First-principles data

We ran HSE on the monoclinic TlHClBr(010) surface (Cm, monoclinic) (7.5 Å film) and found that its electron affinity χ is 2.44 eV. We ran r²SCAN on the monoclinic Cs$_{2}$TlSb(010) surface (P2$_{1}$/m, monoclinic) (4.7 Å film) and found that its electron affinity χ is 1.53 eV. We ran r²SCAN on the rhombohedral InAlAsSb(11$\bar{2}$0) surface (R3m, rhombohedral) (8.6 Å film) and found that its electron affinity χ is 3.90 eV. We ran r²SCAN on the (001) surface of Ba5Sb4 (Cmce) (4.5 Å film) and found that its electron affinity χ is 1.81 eV. We ran HSE on the monoclinic Y$_{2}$NiF$_{8}$(110) surface (C2/m, monoclinic) (16.5 Å film) and found that its electron affinity χ is 1.58 eV. We ran r²SCAN on the K2NiF4-type dicalcium silicate(001) surface (I4/mmm, tetragonal) (11.6 Å film) and found that its electron affinity χ is 0.60 eV. We ran MGGAC on the trigonal CsGaBiH(11$\bar{2}$0) surface (P3m1, trigonal) (11.3 Å film) and found that its electron affinity χ is 2.27 eV. When the (11-20) surface of MgZn4S4Te (R3m) (3.9 Å film) is calculated with HISS, the electron affinity χ is 2.67 eV.